{"formula": "Ag3TaS4", "sg": "I-42m", "case": "(100) face", "xc": "r²SCAN+rVV10", "surface energy [J/m²]": 0.4}